r²SCAN+rVV10, without spin-orbit coupling, at 300 K predicts that BN in R3m has a density-of-states mass of the electrons of 1.16 mₑ and a density-of-states mass of the holes of 1.56 mₑ.

DFT-r2SCAN gives SiC in Aem2 a density-of-states mass of the electrons of 0.41 mₑ, a density-of-states mass of the holes of 1.53 mₑ, an electrons' least distance to the next band, among the states near their edge of 0.50 eV, an electron mass in the lightest direction of 0.27 mₑ, an electron mass in the heaviest direction of 0.69 mₑ and a distance from the electrons' edge to the other spin's of 0.00 eV. In experiments on SiC (α, P63mc), the electron mass is 0.6 m_e (averaged effective mass).